Computed values

PET-MAD, in a cluster expansion on structures that the potential relaxed and DFT didn't gives hexagonal GeSi₂ (P6̄m2) a share of antisites at 1000 K by a learned potential's cluster expansion of 66.7 % and an ordering energy by a learned potential's cluster expansion of -5 meV per atom. PET-MAD, in a cluster expansion on structures that the potential relaxed and DFT didn't gives CaBe2As2 (P-3m1) (pair: As Be) a share of antisites at 1000 K by a learned potential's cluster expansion of 0.0 %. PET-MAD, in a cluster expansion on structures that the potential relaxed and DFT didn't gives Al3SbP2 (P-4m2) (pair: P Sb) a share of antisites at 1000 K by a learned potential's cluster expansion of 66.7 % and an ordering energy by a learned potential's cluster expansion of -5 meV per atom.